[DFT (PBEsol)] K4Cu2AsSb (Amm2): E_form = -0.3 eV/atom
[DFT (PBEsol)] MgY2Ni9 (R3m), biaxial ε∥ = -1.5%, (10-10) plane: cell length c = 23.32 Å, density ρ = 7.698 g/cm³, avg. NN distance rNN = 2.474 Å, minimum first-shell distance around Ni = 2.364 Å, longest Ni bond length in the first coordination shell = 2.452 Å, lattice strain perpendicular to the (10-10) planes = 1.404 %
[MACE-MPA-0 (machine-learned potential)] Mg3Y4Fe2 (P2/m): B0 = 40 GPa
[CHGNet 0.3.0 (machine-learned potential)] NiB2SiO6 (R-3): B0 = 147 GPa
[DFT (PBEsol)] Ni3Si (Fm-3m), keeping the Fe3Si lattice: net magnetization = 0.0 μ_B/atom
[SevenNet-l3i5 (machine-learned potential)] Zr4C2NO (Imma): average volume per atom = 13 A^3/atom
[GW (G₀W₀@PBEsol)] AgCN (R3m): calculated bandgap energy = 5.6 eV
[DFT (PBEsol)] K2AgMnBr6 (C2/m), no spin: energy difference ΔE with respect to the ferromagnetically initialised state = 1860 meV per Mn atom
[PET-OMAD-S (machine-learned potential)] CaLi2Al (P63/mmc) (remark: without LO-TO splitting): highest phonon wavenumber at q = 0 (without LO–TO splitting) = 360 1/cm
[SevenNet-l3i5 (machine-learned potential)] FeCoPt5 (R3m), uniaxial strain ε = +1% along [0001]: average volume per atom = 15 A^3/atom
[hybrid DFT (HSE06)] Sc4AuAg2Cd (R-3m), under uniaxial strain of +3% in the [0001] direction, other dimensions fixed: calculated bandgap energy = 0.0 eV
[optPBE-vdW] NaLaTl2I6 (R3): calculated smallest valence-to-conduction band gap at the same k-point = 2.810 eV
[hybrid DFT (HSE06)] Ti4VGa3 (I4/mmm): calculated bandgap energy = 0.0 eV
[DFT (r2SCAN)] Sr2Cu2O5 (Pbam), uniaxial strain ε = -3% along [001]: average volume per atom = 12 A^3/atom
[WC] Cu2ZnGeSTe3 (Amm2), P = 1.5 GPa: average volume per atom = 25 A^3/atom
[DFT (r2SCAN)] Sr5Ag (P4/mmm), biaxial ε∥ = +2%, (100) plane: electronic density of states near the Fermi level (within about 0.2 eV) = 1.127 states/eV per atom, mean in-plane stress (negative in compression) = 0.670 GPa